Q: What does HSE give for Ag2CuSn [No. 44]?
A: The DOS within ~0.2 eV of E_F is 0.193 states/eV per atom and the mean carrier speed at the Fermi energy is 11.54 10⁵ m/s.

Task: estimate the HSE result for Ta8MnMo [P-1] (at 7.5 GPa).
Answer: calculated band gap 0.00 eV